Simulation summary

- DyRuAsO in P4/nmm, (100) surface, 4.0 Å film: SOGGA workfunction 4.32 eV
- La2RhPdGe4 in Amm2, (110) surface, 6.2 Å film: r2SCAN meta-GGA mean NN distance 2.595 angstrom, separation of the film's two opposite outermost atomic planes 5.262 angstrom, shortest nearest-neighbor distance 2.372 angstrom
- Pd8Al in I4/mmm, No. 139: r2SCAN meta-GGA volume per atom 14.7 Å3/atom
- RbIn4I5, (100) film, about 11 Å thick ({310} on the underlying cubic axes), with Tl for the outermost In: HSEsol calculated band-gap energy 2.44 eV
- CaRhBi in Pnma, No. 62, (010) surface, 7.0 Å thick film: r2SCAN meta-GGA surface energy σ 0.93 J/m^2
- Y5Pd4In in P4/mmm, No. 123, (101) surface, 10.3 Å thick film: DFT (PBEsol) (remark: doubtful: the cells may differ in a second way, such as a distortion that only some of them made, so their differences needn't come from the stated change) surface energy σ 1.50 J/m^2
- MgYAl in P-62m, No. 189, (10-10) surface, 19.0 Å thick film: r2SCAN+SOC workfunction 3.29 eV
- delta-Al3Ni2 in P-3m1, Zr substituting for Al (6-fold site), 1 in 18: SCAN (remark: doubtful: it includes the strain energy of another functional's geometry) substitution energy E_sub 1.52 eV
- Mg2Cd2S3Se in P3m1, Cl substituting for S (site 2 of 3), 1 in 12: DFT (PBEsol) substitution energy E_sub 1.04 eV
- CuAgZnBr4 in P222: DFT (PBEsol) ΔHf -0.63 eV per atom
- Y2Sc4Ge3O2 in I4/mmm, No. 139, neutral Ge vacancy defect (Vac_Ge) (8-fold site), 33-atom cell, chemical potentials of the pure elements: DFT-LDA (remark: doubtful: it includes the strain energy of another functional's geometry) ΔEf 3.94 eV
- ZrNi3Ge2 in P63/mmc: MACE-MPA-0 (machine-learned potential) lowest optical phonon frequency at Γ (imaginary shown as negative) 62.33 1/cm
- Mo2Ru4CuAl in R-3m, No. 166, (11-20) surface, 10.6 Å thick film: r2SCAN meta-GGA mean NN distance 2.536 angstrom, separation of the film's two opposite outermost atomic planes 8.976 angstrom, shortest nearest-neighbor distance 2.476 angstrom
- Zr2O, (010) film, about 8 Å thick, with Sn for the outermost Zr: HSE06 hybrid DFT workfunction 4.16 eV
- lead(II) selenide (PbSe) in Cmcm, No. 63: DFT (PBEsol) a 4.226 angstrom, cell length b 7.273 angstrom, lattice parameter c 7.479 angstrom, ρ 8.270 g/cc, mean NN distance 3.066 angstrom, average distance between Se and its 6 nearest neighbours 3.068 angstrom [observed: PbSe (clausthalite, cubic, Fm-3m): density = 8.1 g/cm³ (single crystal)]
- TaCo2Ni, (0001) film, about 12 Å thick (on the ordered crystal's own axes), with Cu for the outermost Co: DFT (PBEsol) density of electronic states g(E) within roughly 0.2 eV on either side of the Fermi level 0.678 states/eV per atom
- A15 Mo3Pt in Pm-3n, No. 223, Cu at the Pt position (Cu_Pt), 1 of 8 replaced: r2SCAN meta-GGA a 4.973 angstrom, average of the 12 shortest interatomic distances from the doping site 2.735 angstrom, relative change in mean atomic volume -0.685 %
- IrPdNi2Si2 in P4mm, Ge substituting for Si (next to 1 Ir, 4 Ni and 4 Pd), 1 in 8: DFT (PBEsol) density of electronic states g(E) within roughly 0.4 eV on either side of the Fermi level 0.410 states/eV per atom
- AlB2-type VB2 in P6/mmm: LAK density of electronic states g(E) within roughly 0.4 eV on either side of the Fermi level 0.363 states/eV per atom
- potassium calcium bromide (KCaBr3) in R-3, No. 148, (10-11) surface, 12.5 Å thick film: WC E_vac − E_CBM 1.97 eV
- In2Ge2O7 in Fd-3m, Re substituting for In, 1 in 8: r2SCAN meta-GGA (remark: doubtful) total magnetic moment per cell 0.111 μ_B, highest spin magnetic moment among all atomic sites 0.073 μ_B
- YScCu2Ga2 in P-3m1, No. 164, (11-20) surface, 8.5 Å thick film: DFT (PBEsol) density of electronic states g(E) within roughly 0.2 eV on either side of the Fermi level 0.772 states/eV per atom
- Re4Al11 in P-1, No. 2: r2SCAN+D3(BJ)+SOC density of electronic states g(E) within roughly 0.4 eV on either side of the Fermi level 0.207 states/eV per atom
- ordered In1.5Al0.5O3 in P-6m2, No. 187, (11-20) surface, 6.8 Å thick film: HSE06 hybrid DFT surface energy σ 1.02 J/m^2